When monoclinic ZrO2, space group P21/c, doped with scandium (6.25% of cation sites) and containing 1.56% compensating oxygen vacancies (clamped to the polar phase's (001) plane at +3% biaxial strain, in its own lowest orientation, one quasi-random Zr30Sc2O63 cell) is calculated with PBEsol (remark: not checked against measurements), the short lattice constant of the pseudocubic cell is 5.106 angstrom, the b_pc (a_pc ≤ b_pc ≤ c_pc) is 5.201 angstrom and the longest pseudocubic lattice parameter is 5.404 angstrom.
We ran r²SCAN+rVV10 on the tetragonal P42/nmc phase of HfO2 with 3.12% of the O sublattice left vacant without charge compensation (clamped to the polar phase's (001) plane at -2% biaxial strain, in its own lowest orientation, Hf32O62 cell) (remark: not checked against measurements) and found that its short lattice constant of the pseudocubic cell is 4.915 angstrom, its b_pc (a_pc ≤ b_pc ≤ c_pc) is 5.126 angstrom and its longest pseudocubic lattice parameter is 5.187 angstrom.
We ran PBEsol on polar orthorhombic (Pca21) HfO2 with Si on 6.25% of the cation sites (clamped to the polar phase's (001) plane at +2% biaxial strain, in its own lowest orientation, one quasi-random Hf30Si2O64 cell) (remark: not checked against measurements) and found that its short lattice constant of the pseudocubic cell is 4.934 angstrom, its b_pc (a_pc ≤ b_pc ≤ c_pc) is 5.087 angstrom and its longest pseudocubic lattice parameter is 5.370 angstrom.
When centrosymmetric orthorhombic (Pbcn) HfO2 with Lu dopants on 3.12% and Nb dopants on 3.12% of the metal sites (stress-free, one quasi-random Hf30LuNbO64 cell) is calculated with PBEsol (remark: not checked against measurements), the short lattice constant of the pseudocubic cell is 4.907 angstrom, the b_pc (a_pc ≤ b_pc ≤ c_pc) is 5.201 angstrom and the longest pseudocubic lattice parameter is 5.719 angstrom.
We ran r2SCAN on monoclinic (P21/c) ZrO2 with Gd on 6.25% of the cation sites and Nb on 6.25% of the cation sites (stress-free, one quasi-random Zr28Gd2Nb2O64 cell) (remark: not checked against measurements) and found that its short lattice constant of the pseudocubic cell is 5.164 angstrom, its b_pc (a_pc ≤ b_pc ≤ c_pc) is 5.238 angstrom and its longest pseudocubic lattice parameter is 5.342 angstrom.
We ran PBEsol on Ba-substituted polar orthorhombic ZrO2 with Ba on 3.12% of cation sites and 1.56% of the O sites vacant to compensate it (clamped to the polar phase's (001) plane at -3% biaxial strain, in its own lowest orientation, one quasi-random Zr31BaO63 cell) (remark: not checked against measurements) and found that its short lattice constant of the pseudocubic cell is 4.901 angstrom, its b_pc (a_pc ≤ b_pc ≤ c_pc) is 5.118 angstrom and its longest pseudocubic lattice parameter is 5.333 angstrom.
When tetragonal (P42/nmc) HfO2 with Al on 12.5% of the cation sites and compensating vacancies on 3.12% of the O sites, with the dopants clustered on neighbouring sites (stress-free, Hf28Al4O62 cell) is calculated with LDA (remark: not checked against measurements; the tetragonal cell is distorted, and is tetragonal only on average), the short lattice constant of the pseudocubic cell is 4.970 angstrom, the b_pc (a_pc ≤ b_pc ≤ c_pc) is 4.998 angstrom and the longest pseudocubic lattice parameter is 5.109 angstrom.
We ran HSE06 on Ce-doped monoclinic Hf0.25Zr0.75O2 (P21/c) with 6.25% of cation sites substituted (stress-free, one quasi-random Zr23Hf7Ce2O64 cell) (remark: not checked against measurements) and found that its short lattice constant of the pseudocubic cell is 5.172 angstrom, its b_pc (a_pc ≤ b_pc ≤ c_pc) is 5.207 angstrom and its longest pseudocubic lattice parameter is 5.347 angstrom.
When antipolar orthorhombic (Pbca) HfO2 with Ce on 12.5% of the cation sites, with the dopants clustered on neighbouring sites (stress-free, Hf28Ce4O64 cell) is calculated with r²SCAN+rVV10, the short lattice constant of the pseudocubic cell is 5.051 angstrom, the b_pc (a_pc ≤ b_pc ≤ c_pc) is 5.103 angstrom and the longest pseudocubic lattice parameter is 5.257 angstrom.
We ran LDA on Fe-doped antipolar orthorhombic Pbca HfO2 with 18.8% Fe on the cation sites and 4.69% charge-compensating O vacancies on the O sites (stress-free, one quasi-random Hf26Fe6O61 cell) (remark: not checked against measurements) and found that its short lattice constant of the pseudocubic cell is 4.929 angstrom, its b_pc (a_pc ≤ b_pc ≤ c_pc) is 4.989 angstrom and its longest pseudocubic lattice parameter is 5.140 angstrom.
When Al-substituted polar orthorhombic Hf0.5Zr0.5O2 with Al on 6.25% of cation sites and 1.56% of the O sites vacant to compensate it (clamped to the polar phase's (001) plane at +3% biaxial strain, in its own lowest orientation, one quasi-random Hf15Zr15Al2O63 cell) is calculated with r²SCAN+rVV10 (remark: not checked against measurements), the short lattice constant of the pseudocubic cell is 4.935 angstrom, the b_pc (a_pc ≤ b_pc ≤ c_pc) is 5.169 angstrom and the longest pseudocubic lattice parameter is 5.397 angstrom.
When the tetragonal polymorph of HfO2 (P42/nmc) with cerium replacing 6.25% of the host cations (clamped to the polar phase's (111) plane at +3% biaxial strain, in its own lowest orientation, one quasi-random Hf30Ce2O64 cell) is calculated with PBEsol (remark: not checked against measurements; the tetragonal cell is distorted, and is tetragonal only on average), the short lattice constant of the pseudocubic cell is 5.099 angstrom, the b_pc (a_pc ≤ b_pc ≤ c_pc) is 5.136 angstrom and the longest pseudocubic lattice parameter is 5.238 angstrom.
When the tetragonal polymorph of HfO2 (P42/nmc) with cerium replacing 3.12% of the host cations (stress-free, one quasi-random Hf31CeO64 cell) is calculated with HSE06 (remark: not checked against measurements), the short lattice constant of the pseudocubic cell is 5.069 angstrom, the b_pc (a_pc ≤ b_pc ≤ c_pc) is 5.069 angstrom and the longest pseudocubic lattice parameter is 5.196 angstrom.
We ran LDA on orthorhombic antipolar HfO2 (space group No. 61, Pbca) containing lanthanum on 12.5% and tantalum on 12.5% of its cation sites (stress-free, one quasi-random Hf24La4Ta4O64 cell) (remark: not checked against measurements) and found that its short lattice constant of the pseudocubic cell is 5.021 angstrom, its b_pc (a_pc ≤ b_pc ≤ c_pc) is 5.067 angstrom and its longest pseudocubic lattice parameter is 5.214 angstrom.
We ran LDA on the tetragonal P42/nmc phase of ZrO2 with Ca on 3.12% of the cation sublattice, 1.56% of O sites vacant for charge compensation and a further 1.56% vacant without compensation (stress-free, one quasi-random Zr31CaO62 cell) (remark: not checked against measurements) and found that its short lattice constant of the pseudocubic cell is 5.036 angstrom, its b_pc (a_pc ≤ b_pc ≤ c_pc) is 5.039 angstrom and its longest pseudocubic lattice parameter is 5.099 angstrom.
When antipolar orthorhombic (Pbca) ZrO2 with La on 12.5% of the cation sites and compensating vacancies on 3.12% of the O sites, with the dopants clustered on neighbouring sites (stress-free, Zr28La4O62 cell) is calculated with r²SCAN+rVV10 (remark: not checked against measurements), the short lattice constant of the pseudocubic cell is 5.104 angstrom, the b_pc (a_pc ≤ b_pc ≤ c_pc) is 5.188 angstrom and the longest pseudocubic lattice parameter is 5.300 angstrom.